LiScPb2O6 (R3), uniaxial strain ε = +1.6% along [11-20]
functional: r2SCAN+rVV10
calculated lowest direct band-gap energy E_dir: 1.572 eV

K2Ti2O5 (C2/m)
functional: r2SCAN-L
calculated lowest direct band-gap energy E_dir: 3.415 eV